First-principles data

crystal  symmetry  case  functional  remark  CBM effective mass [m_e]
Na2SiO3  Cmc21  +1% biaxial strain in the (010) plane  r²SCAN+D4  -  0.47
hexagonal La$_2$O$_3$  P$\bar{3}$m1  +0.8% (0001) biaxial strain  DFT-PBEsol  -  1.24
ordered Cd$_{0.25}$Mg$_{0.75}$O  Pm  -  DFT-PBEsol  -  0.29
ScInGeSiO$_7$  P1  -  DFT-PBEsol  -  0.43
TlYTe$_2$  I4/mcm  -  DFT-r2SCAN  -  0.34
Al5GaN6  P31m  -  DFT-PBE  -  0.28
Ga$_3$Al$_3$Sb$_3$Bi$_2$As  Cm  at 4.5 GPa  DFT-PBE  doubtful  0.03
ordered W$_{0.75}$Mo$_{0.25}$S$_2$  Imm2  uniaxially strained by -2% along [100]  optB88-vdW  doubtful  0.61